HSE06 run on TiPo(11-20) surface in P63/mmc, 5.6 Å thick film finished: computed band gap = 0.00 eV
vdW-DF-C09 run on Mg2YBiO6 in R3, W replacing Bi, 1 out of 4 (remark: doubtful) finished: net spin magnetic moment per cell = 0.053 Bohr magnetons, maximum atom-resolved spin moment = 0.003 Bohr magnetons
HISS+SOC run on barium titanium oxide in C2/c finished: computed band gap = 6.67 eV [experimental value: BaTiO3 (perovskite): band gap 3.2 eV (approximate, undoped)]
r2SCAN run on SrTaNO2 in P4mm, P replacing N, 1 out of 6 finished: lattice parameter a = 3.945 Å, lattice constant c = 4.597 Å, ⟨d_NN⟩ at the dopant site = 2.301 Å, volume change per atom = 6.126 %
rev-vdW-DF2 run on PtNb2S6 in C2/m, sheet, 1 layer finished: electronic DOS in a window of about ±0.2 eV centered on the Fermi energy = 0.160 states/eV per atom
PBEsol run on InGa4Al2N7 in Cm, neutral N vacancy (site 3 of 7), 42-atom cell (remark: doubtful: it relaxed to a cell whose proportions differ from the given one's by over 8%) finished: net spin magnetic moment per cell = 0.875 Bohr magnetons, maximum atom-resolved spin moment = 0.089 Bohr magnetons
PBEsol run on NbPtCu3Ni in R3m (remark: doubtful: the average over energy may be far from the value at the Fermi level itself, and can even change the other way) finished: electronic DOS in a window of about ±0.4 eV centered on the Fermi energy = 0.519 states/eV per atom
PBEsol run on Ta2Nb3C4 in C2/m, neutral Nb-on-Ta antisite, 27-atom cell finished: electronic DOS in a window of about ±0.4 eV centered on the Fermi energy = 0.327 states/eV per atom
r2SCAN run on Mo2VSe5Te in Cm, sheet, 1 ML (remark: doubtful: it includes the strain energy of another functional's geometry) finished: enthalpy of formation = -0.66 eV atom⁻¹
vdW-DF3-opt2 run on Ti4CP2N in P-3m1 finished: electronic DOS in a window of about ±0.2 eV centered on the Fermi energy = 0.463 states/eV per atom
PET-MAD-S 1.6+D3(BJ) (machine-learned potential) run on ordered Al0.125In0.625Ga0.25Te0.5Se0.5 in Pm finished: Voigt–Reuss–Hill shear modulus = 15.68 GPa, Young's modulus (Voigt–Reuss–Hill average) = 39.59 GPa, ω_max(Γ) of the simulation cell = 365.9 cm-1, mixing enthalpy with respect to R3m In3GaTe2Se2 and R3m Al3GaTe2Se2 = -3.074 meV/atom, Hill-averaged Poisson ratio = 0.262
r2SCAN run on Hf2ZrCoCu2Al3(010) surface in Amm2, 22.3 Å thick film finished: workfunction = 3.53 eV
r2SCAN run on Mn4Co8Pb3Sb in Pm-3m finished: electronic DOS in a window of about ±0.4 eV centered on the Fermi energy = 0.555 states/eV per atom, spin polarization near E_F = -7.33 %, maximum atom-resolved spin moment = 3.686 Bohr magnetons, mixing enthalpy with respect to Fm-3m MnCo2Pb and Fm-3m MnCo2Sb = -7.538 meV/atom
PBEsol run on HfNiGe in F-43m, (110) surface, 10.2 Å film finished: γ_surf = 2.42 J m⁻²
PET-OMAD-S (machine-learned potential) run on SnPtS3Te in Cm, neutral S monovacancy (site 3 of 6), 24-atom cell, μ_i = μ_i(pure element) (remark: doubtful: it includes the strain energy of another functional's geometry) finished: E_f = 1.71 eV
PBEsol run on Cs2RbScF6, (110) film, with a thickness of about 13 Å, orientation given in the ordered crystal's own axes finished: lattice parameter a = 6.596 Å, unit-cell edge length b = 9.328 Å, average nearest-neighbor distance = 2.267 Å, thickness excluding van der Waals radii = 12.07 Å
rVV10 run on W2Mo2STe7 in P3m1, neutral Te vacancy (site 5 of 7), 36-atom cell, from the pure elements (remark: doubtful: a reported test of magnetic order or of stability may not show what is said of it) finished: E_f = 1.86 eV
r2SCAN run on In4Ga3AlP8 in Pm, neutral P vacancy (site 4 of 8), 32-atom cell, from the pure elements finished: E_f = 2.82 eV
MACE-MPA-0 (machine-learned potential) run on potassium calcium chloride in Cmcm, Sr replacing Ca, 1 out of 6 finished: substitutional energy = -0.10 eV
PBEsol run on tungsten dinitride(11-20) surface in P6422, 6.8 Å thick film finished: γ_surf = 2.59 J m⁻²
PBEsol run on platinum digermanide, (110) film, ~11 Å thick, outermost Pt replaced by Pd finished: average nearest-neighbor distance = 2.549 Å, thickness excluding van der Waals radii = 8.577 Å, substituent–host nearest-neighbor distance in the film = 2.480 Å
BEEF-vdW run on La3Pt4Zn2Cd2 in Imm2 (remark: doubtful: it includes the strain energy of another functional's geometry) finished: enthalpy of formation = -0.81 eV atom⁻¹
PET-OMat-S (machine-learned potential) run on Rb3K3Cd6As4P2 in C2/m finished: enthalpy of formation = -0.38 eV atom⁻¹
r2SCAN run on Ir3RhIn4 in I4/mmm, neutral Ir monovacancy (8-fold site), cell size N_atoms = 32 finished: avg. 1NN radial relaxation around the defect (+ outward, − inward) = -0.063 Å, maximum host-atom displacement Δr_max = 0.063 Å
HSE06 run on YSc2In3Se6 in C2/m, Sb substituting for Se (site 1 of 2), 1 in 18 finished: computed largest energy gap near the Fermi level = 0.571 eV, computed occupied-unoccupied gap = 0.000 eV
r2SCAN run on HfPtGe(001) surface in Pnma, 19.1 Å thick film finished: workfunction = 4.22 eV
HSE12s run on MnPSe4 in C2/m, sheet, 1 ML finished: net spin moment = 0.48 μB/atom
r2SCAN run on A15 Mo3Ir, Ti replacing Mo, 1 out of 24 finished: substitutional energy = -1.22 eV
HSE06 run on Y4Rh3Pd in P4/mmm, neutral Rh vacancy (site 2 of 3), 32-atom cell finished: electronic DOS in a window of about ±0.4 eV centered on the Fermi energy = 0.465 states/eV per atom
HSE03 run on CaZrIr2(110) surface in P4/mmm, 6.8 Å thick film finished: workfunction = 3.79 eV
rVV10 run on ThBrCl in P21/m (remark: without LO-TO splitting) finished: top zone-centre optical mode = 246 cm-1
r2SCAN+SOC run on Ba4LaSn3O12 in Im-3m finished: electronic DOS in a window of about ±0.4 eV centered on the Fermi energy = 0.632 states/eV per atom